{"formula": "amorphous phase of InGaZnO4 (270 K/ps quench)", "case": "Ga atom (bonded to 4 O; 3.18 Å from the defect) at interstitial H (charge +1; as a hydroxyl; nearest metals Zn at 2.6 Å, Ga at 2.7 Å, In at 2.7 Å, Zn at 2.7 Å and Zn at 2.8 Å)", "xc": "r2SCAN meta-GGA", "remark": "such values missed their lab check; a learned potential made the glass", "quadrupole coupling C_Q of ⁷¹Ga [MHz]": -6.6, "field-gradient asymmetry η": 0.69}